Calculated properties

WC gives gold incorporated on the silver sublattice (site 2 of 5) in orthorhombic SrLaAg10 (Pmmm) (on 1 of 20 sublattice sites) a density of states within about 0.4 eV of the Fermi level of 0.493 states/eV per atom.

HISS predicts that Mo substituting for Si in Ni3Si (Pm-3m) (1 in 8) has a density of states within about 0.4 eV of the Fermi level of 0.259 states/eV per atom.

HSE06 hybrid DFT gives zirconium incorporated on the hafnium sublattice in rhombohedral Sc4Hf3TaN8 (R-3m) (on 1 of 6 sublattice sites) a density of states within about 0.4 eV of the Fermi level of 0.208 states/eV per atom.

DFT (PBEsol) gives a neutral chromium vacancy defect (site 1 of 2) in rhombohedral Cr4SnSe8 (R-3m) (26-atom supercell) a density of states within about 0.4 eV of the Fermi level of 0.483 states/eV per atom, a spin polarisation near the Fermi level of 48.81 %, a net spin moment of the cell of 15.43 μB and a largest spin moment on one atom of 2.680 μB.

GFN1-xTB (tight binding) gives trigonal Ti3S5Te (P3m1) (remark: doubtful: it relaxed to a cell whose proportions differ from the given one's by over 8%) a density of states within about 0.4 eV of the Fermi level of 1.629 states/eV per atom.

r2SCAN meta-GGA predicts that Si substituting for Ge in Nb2BGe (P63/mmc) (1 in 8) has a density of states within about 0.4 eV of the Fermi level of 0.441 states/eV per atom.

r2SCAN meta-GGA predicts that Ga substituting for Ge (9-fold site) in ScNi6Ge4 (P-6m2) (1 in 12) has a density of states within about 0.4 eV of the Fermi level of 0.482 states/eV per atom.

HSE06 hybrid DFT gives tetragonal Hf2CoNi (P4/mmm) a density of states within about 0.4 eV of the Fermi level of 0.635 states/eV per atom.

HSE06 hybrid DFT gives manganese incorporated on the bismuth sublattice in tetragonal Sc4BiTe3 (I4/mmm) (on 1 of 4 sublattice sites) a density of states within about 0.4 eV of the Fermi level of 0.385 states/eV per atom.

HSE06 hybrid DFT predicts that zirconium incorporated on the platinum sublattice in MnP-type platinum silicide (6.25% Zr doping) has a density of states within about 0.4 eV of the Fermi level of 0.227 states/eV per atom.

BEEF-vdW gives ScMoNi6 (Pmm2) a density of states within about 0.4 eV of the Fermi level of 0.849 states/eV per atom.

r2SCAN+D3(BJ)-ATM+SOC gives neutral antisite titanium on the ruthenium sublattice (next to 4 Al, 1 Nb and 3 Ti) in monoclinic Ti2NbRu6Al3 (C2/m) (24-atom supercell) a density of states within about 0.4 eV of the Fermi level of 0.484 states/eV per atom.

AM05 predicts that hexagonal ScZn2 (P63/mmc) has a density of states within about 0.4 eV of the Fermi level of 0.872 states/eV per atom.

TASK predicts that ruthenium incorporated on the cobalt sublattice (12-fold site) in hexagonal Co2Al5 (P63/mmc) (on 1 of 8 sublattice sites) has a density of states within about 0.4 eV of the Fermi level of 0.311 states/eV per atom.

DFT (PBEsol) gives tetragonal Ti2WCr3 (P4/mmm) a density of states within about 0.4 eV of the Fermi level of 1.288 states/eV per atom, a spin polarisation near the Fermi level of -7.93 % and a largest spin moment on one atom of 0.604 μB.

r2SCAN+SOC predicts that vanadium incorporated on the titanium sublattice (6-fold site) in monoclinic Ti5PdSb2 (C2/c) (on 1 of 20 sublattice sites) has a density of states within about 0.4 eV of the Fermi level of 1.079 states/eV per atom.

optB88-vdW gives Sr5Ga2 (C2/c) a density of states within about 0.4 eV of the Fermi level of 1.068 states/eV per atom.

HSEsol gives hcp aluminum a density of states within about 0.4 eV of the Fermi level of 0.361 states/eV per atom.

vdW-DF3-opt1 gives Bi substituting for Mo in gamma-MoC (P-6m2) (1 in 18) a density of states within about 0.4 eV of the Fermi level of 0.282 states/eV per atom.

DFT (PBEsol) gives tetragonal CaY2In9 (P4/mmm) a density of states within about 0.4 eV of the Fermi level of 0.449 states/eV per atom.

DFT (PBEsol) predicts that Y2PdCu3Ga4 (P-4m2) has a density of states within about 0.4 eV of the Fermi level of 0.496 states/eV per atom.

DFT (PBEsol) predicts that neutral antisite zinc on the copper sublattice in rhombohedral BaCuZnAl (R3m) (32-atom supercell) has a density of states within about 0.4 eV of the Fermi level of 0.571 states/eV per atom.

HISS gives L12 Ni3Sn a density of states within about 0.4 eV of the Fermi level of 0.438 states/eV per atom.

GAM predicts that molybdenum incorporated on the tantalum sublattice in cubic TaFe4Zn (F-43m) (on 1 of 4 sublattice sites) (remark: doubtful) has a density of states within about 0.4 eV of the Fermi level of 0.851 states/eV per atom, a spin polarisation near the Fermi level of -28.85 %, a net spin moment of the cell of 31.7 μB and a largest spin moment on one atom of 2.335 μB.